Computed values

crystal, symmetry, method, average distance between each Cl atom and its closest neighbour [Å], average distance between each Br atom and its closest neighbour [Å]
monoclinic Br2Cl2HgK2, C2/m, r2SCAN, 2.460, 3.021